First-principles data

* Mn3VO8 in Cmc2_1, orthorhombic: r2SCAN+U rms displacement of Mn along the a axis at 298 K 0.054 angstrom, rms displacement of Mn along the b axis at 298 K 0.054 angstrom, rms displacement of Mn along c at 298 K 0.063 angstrom, rms displacement of V along the a axis at 298 K 0.067 angstrom, rms displacement of V along the b axis at 298 K 0.061 angstrom, rms displacement of V along c at 298 K 0.057 angstrom